Relaxed structures from a DFT study of interstitial Ag at the 90° Shockley partial in Si (Fd-3m)

They can include metastable forms and reference structures, such as a clean host or a free molecule. Learned potentials proposed many of the starting structures, and made any amorphous part.

The defect in the dipole's cell (AgSi576, charge +1), relaxed in r2SCAN:
577
Lattice="18.8433 -18.9121 -0.0004 21.0148 18.9121 -0.0003 0 0 15.3992" pbc="T T T"
Si 16.45 -13 0.039
Si 23.089 -12.983 0.045
Si 18.667 -12.207 0.037
Si 25.262 -12.141 0.042
Si 11.927 -9.852 0.029
Si 18.636 -9.847 -0.001
Si 25.242 -9.801 -0.001
Si 7.474 -6.652 0.048
Si 9.705 -5.79 0.044
Si 30.692 5.848 0.017
Si 32.937 6.659 0.032
Si 26.248 9.062 0.003
Si 28.487 9.864 0.03
Si 15.184 12.151 0.045
Si 21.764 12.198 0.027
Si 17.372 12.946 0.014
Si 23.975 12.995 0.041
Si 17.3 15.283 0.031
Si 21.013 -16.151 0.088
Si 16.547 -15.359 0.079
Si 9.697 -3.373 0.065
Si 31.931 -2.884 0.122
Si 5.076 -2.749 0.099
Si 38.075 -0.411 0.096
Si 35.871 0.392 0.063
Si 35.352 2.722 0.084
Si 8.643 2.897 0.129
Si 4.345 3.574 0.096
Si 23.883 15.354 0.075
Si 19.459 16.136 0.063
Si 4.746 -0.393 0.248
Si 2.492 0.403 0.167
Si 9.089 0.619 0.529
Si 32.453 -0.644 0.619
Si 11.357 0.626 1.426
Si 15.738 -0.401 1.698
Si 24.656 0.403 1.734
Si 19.892 -3.553 1.841
Si 13.148 -3.478 1.825
Si 15.447 -2.747 1.826
Si 22.129 -2.744 1.839
Si 34.653 -0.628 1.754
Si 28.825 -0.455 1.754
Si 22.397 -0.393 1.775
Si 17.998 0.388 1.767
Si 18.275 2.737 1.827
Si 24.948 2.75 1.844
Si 11.77 2.908 1.788
Si 20.51 3.542 1.843
Si 13.985 3.593 1.811
Si 15.268 -9.876 1.925
Si 21.95 -9.842 1.923
Si 28.518 -9.797 1.878
Si 17.506 -9.081 1.917
Si 24.148 -9.028 1.918
Si 30.735 -6.784 1.878
Si 17.547 -6.712 1.88
Si 24.174 -6.682 1.885
Si 13.083 -5.86 1.879
Si 19.783 -5.915 1.877
Si 26.382 -5.898 1.872
Si 26.459 -3.553 1.852
Si 28.677 -2.812 1.88
Si 27.239 3.499 1.854
Si 14.048 5.932 1.852
Si 20.624 5.9 1.877
Si 27.317 5.876 1.894
Si 16.255 6.692 1.876
Si 22.854 6.696 1.888
Si 9.682 6.799 1.867
Si 16.283 9.035 1.916
Si 22.896 9.059 1.921
Si 11.899 9.81 1.875
Si 18.481 9.835 1.92
Si 25.125 9.848 1.932
Si 17.701 -16.152 1.998
Si 19.897 -15.351 2.005
Si 19.786 -12.996 1.965
Si 15.273 -12.263 1.953
Si 21.984 -12.197 1.963
Si 10.808 -9.03 1.954
Si 10.826 -6.624 1.957
Si 32.927 -6.03 1.991
Si 6.319 -5.886 1.978
Si 6.25 -3.514 2.013
Si 35.069 -2.913 1.981
Si 8.47 -2.65 2.026
Si 31.649 2.684 2.001
Si 5.437 2.767 2.031
Si 34.069 3.403 1.988
Si 7.564 3.661 2.041
Si 34.039 5.823 1.966
Si 7.505 5.993 1.972
Si 29.575 6.64 1.957
Si 29.6 9.042 1.957
Si 18.455 12.186 1.954
Si 25.109 12.217 1.962
Si 20.652 12.981 1.959
Si 20.558 15.333 1.987
Si 22.747 16.143 2.008
Si 32.898 -3.71 2.063
Si 1.433 -0.409 2.091
Si 30.995 0.338 2.147
Si 39.043 0.403 2.054
Si 5.808 0.421 2.199
Si 8.088 -0.313 2.388
Ag 33.198 0.859 3.348
Si 12.373 -0.308 3.421
Si 14.665 0.4 3.599
Si 12.027 -2.65 3.742
Si 19.072 -0.408 3.699
Si 25.573 -0.399 3.718
Si 21.324 0.402 3.711
Si 27.78 0.38 3.654
Si 14.99 2.744 3.728
Si 10.77 3.758 3.738
Si 18.627 -9.857 3.846
Si 25.222 -9.825 3.847
Si 14.159 -9.062 3.845
Si 20.843 -9.061 3.841
Si 27.419 -9.05 3.805
Si 14.194 -6.678 3.807
Si 20.874 -6.703 3.807
Si 27.421 -6.73 3.796
Si 29.64 -6.059 3.797
Si 16.448 -5.912 3.799
Si 23.087 -5.899 3.804
Si 29.651 -3.753 3.792
Si 16.548 -3.548 3.757
Si 23.181 -3.546 3.772
Si 18.809 -2.76 3.762
Si 25.396 -2.753 3.768
Si 28.286 2.701 3.824
Si 21.592 2.752 3.766
Si 17.213 3.53 3.756
Si 23.849 3.548 3.776
Si 17.319 5.886 3.796
Si 23.958 5.91 3.81
Si 10.775 6.063 3.78
Si 12.993 6.74 3.781
Si 19.534 6.687 3.806
Si 26.209 6.685 3.826
Si 19.573 9.044 3.841
Si 12.998 9.061 3.803
Si 21.006 -16.157 3.938
Si 16.547 -15.365 3.908
Si 16.434 -13.006 3.882
Si 23.08 -12.994 3.894
Si 18.656 -12.217 3.88
Si 25.252 -12.159 3.891
Si 11.92 -9.862 3.875
Si 7.476 -6.654 3.898
Si 9.707 -5.791 3.894
Si 9.7 -3.375 3.914
Si 5.074 -2.75 3.95
Si 37.917 -0.449 3.929
Si 35.337 2.731 3.924
Si 4.339 3.566 3.945
Si 30.671 5.833 3.919
Si 32.921 6.645 3.895
Si 26.248 9.062 3.855
Si 15.201 9.813 3.851
Si 21.786 9.841 3.85
Si 28.488 9.861 3.884
Si 15.179 12.142 3.908
Si 21.761 12.2 3.884
Si 17.354 12.965 3.891
Si 23.974 12.993 3.892
Si 17.275 15.312 3.948
Si 23.881 15.352 3.928
Si 19.445 16.121 3.921
Si 31.776 -2.883 3.975
Si 35.604 0.329 3.955
Si 2.49 0.4 4.021
Si 8.645 2.897 3.978
Si 30.613 3.435 3.971
Si 4.746 -0.395 4.1
Si 31.145 -0.642 4.393
Si 9.094 0.619 4.377
Si 11.36 0.627 5.275
Si 28.933 -0.636 5.386
Si 15.739 -0.402 5.55
Si 18 0.386 5.62
Si 11.77 2.909 5.638
Si 28.517 -9.797 5.728
Si 30.735 -6.79 5.732
Si 17.553 -6.702 5.73
Si 24.149 -6.708 5.734
Si 13.084 -5.861 5.728
Si 19.785 -5.911 5.729
Si 26.354 -5.944 5.719
Si 19.888 -3.552 5.695
Si 26.4 -3.612 5.696
Si 13.149 -3.48 5.675
Si 28.61 -2.932 5.688
Si 15.448 -2.748 5.676
Si 22.121 -2.745 5.697
Si 22.343 -0.392 5.664
Si 24.571 0.419 5.653
Si 18.276 2.734 5.678
Si 24.919 2.761 5.717
Si 20.51 3.541 5.696
Si 27.205 3.523 5.747
Si 13.984 3.593 5.66
Si 14.047 5.932 5.702
Si 20.624 5.899 5.728
Si 16.255 6.69 5.727
Si 22.855 6.696 5.74
Si 9.683 6.799 5.718
Si 11.901 9.806 5.73
Si 17.674 -16.157 5.845
Si 19.877 -15.361 5.849
Si 13.079 -13.027 5.818
Si 19.772 -13.005 5.812
Si 15.307 -12.221 5.807
Si 21.972 -12.209 5.81
Si 21.936 -9.856 5.772
Si 15.287 -9.849 5.774
Si 17.519 -9.065 5.767
Si 10.809 -9.032 5.805
Si 24.132 -9.05 5.768
Si 10.828 -6.626 5.806
Si 32.912 -5.983 5.821
Si 6.322 -5.887 5.828
Si 27.306 5.892 5.764
Si 7.505 5.993 5.822
Si 29.566 6.653 5.835
Si 16.282 9.031 5.77
Si 29.598 9.049 5.818
Si 22.897 9.057 5.771
Si 18.479 9.833 5.771
Si 25.126 9.848 5.784
Si 18.451 12.184 5.81
Si 25.111 12.217 5.812
Si 20.644 12.99 5.811
Si 32.851 -3.647 5.892
Si 6.253 -3.516 5.86
Si 34.988 -2.782 5.86
Si 8.473 -2.651 5.874
Si 1.38 -0.411 5.91
Si 38.957 0.39 5.88
Si 31.927 2.669 5.878
Si 5.439 2.767 5.879
Si 34.165 3.512 5.851
Si 7.566 3.662 5.89
Si 20.55 15.346 5.854
Si 22.741 16.146 5.856
Si 34.582 -0.44 5.982
Si 5.818 0.422 6.042
Si 8.095 -0.313 6.235
Si 32.276 0.316 6.216
Si 12.373 -0.308 7.271
Si 28.003 0.319 7.373
Si 25.715 -0.403 7.506
Si 14.665 0.401 7.45
Si 27.421 -6.733 7.647
Si 29.642 -6.056 7.648
Si 29.644 -3.751 7.629
Si 16.547 -3.547 7.61
Si 23.19 -3.539 7.625
Si 18.806 -2.76 7.618
Si 12.028 -2.65 7.591
Si 25.41 -2.748 7.613
Si 19.055 -0.408 7.567
Si 21.297 0.405 7.591
Si 14.988 2.746 7.579
Si 28.371 2.664 7.625
Si 21.583 2.754 7.627
Si 17.211 3.528 7.607
Si 23.837 3.555 7.644
Si 10.769 3.759 7.589
Si 17.319 5.882 7.646
Si 10.775 6.064 7.631
Si 12.994 6.739 7.633
Si 16.45 -12.996 7.736
Si 23.078 -12.995 7.741
Si 18.665 -12.209 7.733
Si 25.251 -12.161 7.74
Si 11.926 -9.854 7.728
Si 18.633 -9.849 7.697
Si 25.221 -9.828 7.697
Si 14.165 -9.056 7.696
Si 20.848 -9.056 7.693
Si 27.419 -9.053 7.657
Si 14.196 -6.674 7.659
Si 20.879 -6.698 7.659
Si 16.45 -5.91 7.651
Si 23.093 -5.895 7.656
Si 9.708 -5.791 7.744
Si 23.954 5.916 7.669
Si 19.533 6.685 7.656
Si 26.203 6.694 7.689
Si 32.94 6.658 7.743
Si 19.574 9.041 7.689
Si 12.998 9.059 7.656
Si 26.247 9.069 7.711
Si 15.196 9.83 7.692
Si 21.785 9.842 7.698
Si 28.487 9.867 7.741
Si 15.168 12.166 7.739
Si 21.763 12.201 7.728
Si 17.345 12.987 7.731
Si 23.974 12.997 7.738
Si 21.002 -16.156 7.78
Si 16.547 -15.356 7.768
Si 7.476 -6.65 7.751
Si 9.701 -3.375 7.763
Si 31.774 -2.884 7.837
Si 5.077 -2.747 7.793
Si 37.934 -0.407 7.836
Si 2.478 0.399 7.836
Si 35.348 2.753 7.784
Si 8.644 2.898 7.828
Si 30.707 3.382 7.784
Si 4.335 3.565 7.79
Si 30.706 5.8 7.753
Si 17.251 15.339 7.775
Si 23.884 15.356 7.773
Si 19.425 16.15 7.776
Si 4.739 -0.394 7.928
Si 35.671 0.395 7.871
Si 9.096 0.62 8.225
Si 31.317 -0.611 8.268
Si 11.36 0.628 9.125
Si 29.06 -0.615 9.203
Si 15.732 -0.402 9.406
Si 26.433 -3.588 9.541
Si 13.147 -3.479 9.527
Si 19.898 -3.548 9.547
Si 28.648 -2.899 9.532
Si 15.446 -2.748 9.529
Si 22.134 -2.741 9.548
Si 22.407 -0.392 9.494
Si 17.989 0.387 9.483
Si 24.671 0.402 9.459
Si 18.269 2.735 9.533
Si 24.961 2.75 9.55
Si 11.77 2.911 9.489
Si 13.983 3.597 9.512
Si 15.293 -9.842 9.625
Si 21.946 -9.846 9.623
Si 28.518 -9.796 9.58
Si 17.525 -9.059 9.618
Si 24.142 -9.039 9.618
Si 30.739 -6.785 9.584
Si 17.558 -6.697 9.582
Si 24.165 -6.695 9.585
Si 13.085 -5.859 9.579
Si 19.792 -5.906 9.58
Si 26.371 -5.925 9.569
Si 20.502 3.543 9.55
Si 27.261 3.49 9.56
Si 14.045 5.937 9.556
Si 20.621 5.899 9.579
Si 27.328 5.869 9.597
Si 16.254 6.694 9.571
Si 22.849 6.701 9.593
Si 9.682 6.799 9.569
Si 16.282 9.036 9.607
Si 22.895 9.062 9.621
Si 11.902 9.81 9.581
Si 18.479 9.838 9.613
Si 25.122 9.856 9.635
Si 18.454 12.19 9.643
Si 17.701 -16.145 9.695
Si 19.896 -15.349 9.701
Si 13.088 -13.017 9.67
Si 19.787 -12.994 9.663
Si 15.317 -12.213 9.657
Si 21.984 -12.199 9.661
Si 10.812 -9.029 9.655
Si 10.828 -6.624 9.657
Si 32.921 -5.985 9.673
Si 6.319 -5.878 9.675
Si 32.867 -3.652 9.743
Si 6.252 -3.509 9.708
Si 35.002 -2.773 9.709
Si 8.473 -2.649 9.722
Si 39.062 0.412 9.723
Si 31.959 2.65 9.734
Si 5.433 2.768 9.728
Si 34.177 3.524 9.701
Si 7.562 3.662 9.739
Si 7.503 5.993 9.672
Si 29.589 6.63 9.668
Si 29.607 9.036 9.661
Si 25.109 12.223 9.661
Si 20.649 12.991 9.654
Si 20.557 15.346 9.685
Si 22.749 16.148 9.7
Si 1.442 -0.403 9.761
Si 34.633 -0.425 9.827
Si 5.809 0.421 9.881
Si 8.088 -0.311 10.078
Si 32.358 0.315 10.12
Si 12.366 -0.308 11.123
Si 28.076 0.322 11.213
Si 14.656 0.401 11.302
Si 12.024 -2.65 11.442
Si 19.081 -0.407 11.408
Si 25.774 -0.396 11.352
Si 21.339 0.401 11.424
Si 14.986 2.745 11.429
Si 10.767 3.76 11.439
Si 18.642 -9.841 11.548
Si 25.227 -9.82 11.548
Si 14.169 -9.052 11.547
Si 20.857 -9.048 11.544
Si 27.425 -9.042 11.508
Si 14.198 -6.671 11.509
Si 20.889 -6.69 11.51
Si 27.433 -6.721 11.498
Si 29.652 -6.039 11.501
Si 16.452 -5.907 11.501
Si 23.105 -5.885 11.507
Si 29.666 -3.733 11.481
Si 16.55 -3.544 11.46
Si 23.211 -3.53 11.474
Si 18.812 -2.757 11.467
Si 25.437 -2.737 11.462
Si 28.396 2.667 11.473
Si 21.596 2.753 11.467
Si 17.207 3.533 11.458
Si 23.853 3.547 11.473
Si 17.315 5.889 11.494
Si 23.96 5.909 11.508
Si 10.774 6.066 11.483
Si 12.991 6.748 11.486
Si 19.531 6.687 11.504
Si 26.21 6.685 11.518
Si 19.574 9.041 11.532
Si 12.996 9.072 11.513
Si 15.203 9.82 11.537
Si 21.785 9.844 11.547
Si 21.008 -16.151 11.636
Si 16.569 -15.343 11.618
Si 16.463 -12.985 11.585
Si 23.083 -12.989 11.594
Si 18.677 -12.199 11.583
Si 25.255 -12.154 11.592
Si 11.929 -9.85 11.579
Si 7.473 -6.647 11.594
Si 9.706 -5.789 11.593
Si 9.697 -3.373 11.614
Si 5.078 -2.746 11.644
Si 38.033 -0.401 11.648
Si 35.814 0.42 11.633
Si 35.378 2.762 11.621
Si 30.734 3.377 11.626
Si 4.34 3.57 11.645
Si 30.718 5.798 11.602
Si 32.949 6.664 11.593
Si 26.249 9.064 11.552
Si 28.486 9.87 11.576
Si 15.187 12.149 11.577
Si 21.764 12.202 11.575
Si 17.362 12.977 11.572
Si 23.975 12.998 11.589
Si 17.284 15.326 11.604
Si 23.886 15.356 11.621
Si 19.453 16.148 11.612
Si 31.806 -2.893 11.697
Si 2.512 0.407 11.695
Si 8.641 2.899 11.678
Si 4.758 -0.39 11.785
Si 9.084 0.62 12.075
Si 31.406 -0.619 12.171
Si 11.351 0.626 12.975
Si 29.132 -0.591 13.07
Si 15.736 -0.401 13.249
Si 22.429 -0.39 13.342
Si 17.997 0.388 13.318
Si 24.702 0.402 13.303
Si 11.767 2.908 13.338
Si 28.523 -9.785 13.432
Si 30.744 -6.752 13.447
Si 17.562 -6.693 13.431
Si 24.176 -6.686 13.437
Si 13.084 -5.859 13.429
Si 19.795 -5.903 13.429
Si 26.385 -5.911 13.421
Si 26.458 -3.573 13.395
Si 13.147 -3.478 13.376
Si 19.905 -3.544 13.395
Si 28.675 -2.864 13.384
Si 15.446 -2.747 13.377
Si 22.143 -2.737 13.394
Si 18.275 2.737 13.377
Si 24.955 2.752 13.391
Si 20.51 3.544 13.393
Si 27.244 3.501 13.385
Si 13.981 3.593 13.361
Si 14.045 5.932 13.402
Si 20.623 5.901 13.425
Si 27.321 5.878 13.437
Si 16.253 6.694 13.424
Si 22.854 6.696 13.436
Si 9.685 6.808 13.421
Si 11.901 9.835 13.44
Si 13.103 -13.011 13.518
Si 19.787 -12.993 13.516
Si 15.326 -12.206 13.507
Si 21.985 -12.195 13.514
Si 15.297 -9.837 13.476
Si 21.951 -9.841 13.475
Si 17.529 -9.055 13.468
Si 10.811 -9.027 13.504
Si 24.148 -9.03 13.469
Si 10.827 -6.622 13.507
Si 32.948 -6.012 13.513
Si 6.319 -5.884 13.526
Si 35.05 -2.784 13.528
Si 34.204 3.531 13.546
Si 7.507 5.999 13.523
Si 29.573 6.659 13.49
Si 16.282 9.037 13.461
Si 22.896 9.058 13.468
Si 29.599 9.054 13.499
Si 18.484 9.826 13.46
Si 25.125 9.849 13.48
Si 18.464 12.172 13.485
Si 25.109 12.219 13.51
Si 20.654 12.987 13.504
Si 20.565 15.342 13.532
Si 17.697 -16.147 13.552
Si 19.893 -15.348 13.557
Si 32.927 -3.692 13.571
Si 6.25 -3.513 13.56
Si 8.47 -2.649 13.574
Si 1.463 -0.401 13.611
Si 34.832 -0.413 13.552
Si 39.093 0.414 13.569
Si 31.998 2.664 13.579
Si 5.439 2.771 13.58
Si 7.566 3.666 13.591
Si 22.754 16.148 13.551
Si 5.809 0.423 13.745
Si 8.087 -0.312 13.936
Si 32.63 0.363 13.882
Si 12.368 -0.307 14.97
Si 28.12 0.343 15.077
Si 14.661 0.401 15.148
Si 19.073 -0.407 15.248
Si 25.797 -0.397 15.208
Si 16.45 -5.909 15.35
Si 16.549 -3.546 15.308
Si 23.213 -3.529 15.323
Si 18.809 -2.758 15.311
Si 25.442 -2.736 15.312
Si 12.024 -2.65 15.292
Si 21.326 0.403 15.256
Si 14.989 2.745 15.277
Si 28.359 2.697 15.305
Si 21.595 2.754 15.314
Si 17.211 3.532 15.304
Si 23.853 3.547 15.32
Si 10.768 3.758 15.289
Si 17.318 5.887 15.344
Si 10.775 6.063 15.331
Si 12.993 6.739 15.331
Si 14.165 -9.055 15.395
Si 20.852 -9.051 15.394
Si 27.442 -9.01 15.359
Si 14.196 -6.673 15.359
Si 20.887 -6.693 15.358
Si 27.465 -6.677 15.351
Si 23.103 -5.885 15.355
Si 29.682 -5.939 15.363
Si 29.72 -3.593 15.357
Si 30.659 3.455 15.385
Si 23.959 5.909 15.358
Si 19.533 6.688 15.355
Si 26.21 6.683 15.369
Si 19.573 9.044 15.388
Si 13 9.06 15.354
Si 15.202 9.82 15.395
Si 21.787 9.84 15.397
